With r2SCAN, we obtain for PbPtRuTh2 (Pmc2_1, orthorhombic) a volume of 23.9 Å³ per atom. With PBE, we obtain for PtV8 (P-3m1, trigonal) a volume of 13.6 Å³ per atom.